Relaxed structures from a DFT study of the aqueous cleavage of the Si-Ge bond of Si(OH)2F-GeH3 (a cluster model of SiGe) by HF; 3 further explicit waters

They can include metastable forms and fragments. Learned potentials proposed many of the starting structures.

The reactants' complex (2 F, 1 Ge, 12 H, 5 O and 1 Si atoms, singlet), relaxed in B3LYP-D4 in a continuum of water:
21
pbc="F F F"
O 0.01 1.07 -1.22
Si 0.682 -0.386 -1.543
O -0.42 -1.591 -1.462
F 1.148 -0.406 -3.098
Ge 2.609 -0.708 -0.185
F -2.148 -1.171 0.559
O -0.672 -0.452 2.246
O -2.613 1.12 -0.899
O 0.298 1.845 1.44
H 0.297 1.705 0.467
H -1.083 -1.557 -0.733
H 3.499 -1.821 -0.767
H 3.43 0.591 -0.089
H 2.17 -1.121 1.233
H -1.447 -0.833 1.371
H -0.993 1.148 -1.204
H 0.074 -1.074 2.29
H -3.145 0.944 -1.69
H -2.656 0.295 -0.37
H -0.273 0.438 1.971
H 1.23 1.963 1.68

The products' complex (2 F, 1 Ge, 12 H, 5 O and 1 Si atoms, singlet), relaxed in B3LYP-D4 in a continuum of water:
21
pbc="F F F"
O 1.704 0.202 -1.832
Si 2.192 -0.911 -0.791
O 1.745 -0.749 0.738
F 3.792 -0.958 -0.916
Ge -1.612 -2.05 0.622
F 1.753 -2.387 -1.246
O -0.725 1.139 -1.955
O -1.411 1.863 0.617
O 1.091 1.572 1.732
H -1.594 -0.951 1.7
H 1.519 0.158 1.119
H -1.223 -1.447 -0.736
H -3.03 -2.643 0.53
H -0.618 -3.159 1.003
H -1.888 2.701 0.73
H 0.754 0.544 -1.861
H -1.329 0.424 -2.21
H -1.019 1.405 -1.051
H -1.972 1.191 1.037
H 1.668 2.285 1.417
H 0.201 1.769 1.353

An intermediate (2 F, 1 Ge, 12 H, 5 O and 1 Si atoms, singlet), relaxed in B3LYP-D4 in a continuum of water:
21
pbc="F F F"
O -1.126 -1.23 -0.797
Si -0.461 -0.854 0.711
O 1.198 -0.467 0.687
F -0.084 -2.524 1.016
Ge -1.752 -0.817 2.727
F -0.805 0.82 0.401
O 0.54 2.957 -0.606
O 1.962 0.948 -1.341
O 0.266 -0.127 -2.921
H -1.159 -2.183 -0.968
H 1.773 -1.228 0.862
H -0.863 -1.104 3.962
H -2.479 0.52 3.008
H -2.838 -1.922 2.723
H 0.602 -0.847 -3.478
H -0.053 2.338 -0.126
H 0.923 3.533 0.074
H 1.769 0.375 -0.517
H 1.522 1.844 -1.111
H -0.297 -0.562 -2.233
H 1.362 0.532 -2.072

An intermediate (2 F, 1 Ge, 12 H, 5 O and 1 Si atoms, singlet), relaxed in B3LYP-D4 in a continuum of water:
21
pbc="F F F"
O -1.916 1.136 -1.005
Si -0.545 1.712 -1.602
O 0.768 0.798 -1.379
F -0.797 2.005 -3.154
Ge 0.372 -2.357 -1.249
F -0.201 3.154 -0.991
O -1.651 -0.509 1.07
O 0.399 0.547 2.46
O 2.159 1.011 0.839
H -1.889 0.534 -0.208
H 0.666 -0.251 -1.418
H -0.729 -2.748 -0.148
H 1.483 -3.353 -0.7
H -0.2 -3.323 -2.373
H -2.446 -0.727 1.584
H 1.706 0.978 -0.062
H -1.351 -1.354 0.667
H -0.373 0.135 1.982
H 0.692 -0.107 3.116
H 2.489 1.918 0.966
H 1.365 0.799 1.603

An intermediate (2 F, 1 Ge, 12 H, 5 O and 1 Si atoms, singlet), relaxed in B3LYP-D4 in a continuum of water:
21
pbc="F F F"
O 0.76 -1.087 -0.978
Si -0.457 -0.031 -1.435
O -1.055 -0.032 0.37
F -1.892 -0.756 -1.762
Ge -0.237 2.349 -1.394
F -0.019 -0.072 -3.082
O 2.511 -0.539 1.103
O -1.771 -2.373 1.36
O 0.551 1.032 2.13
H 1.313 -1.384 -1.718
H 0.723 1.954 1.884
H -1.243 2.979 -2.383
H 1.176 2.75 -1.874
H -0.47 2.997 -0.014
H 1.916 -0.82 0.369
H -1.337 -0.923 0.743
H 2.671 -1.342 1.622
H -0.46 0.41 1.062
H -2.719 -2.547 1.241
H -1.327 -3.097 0.89
H 1.365 0.531 1.865
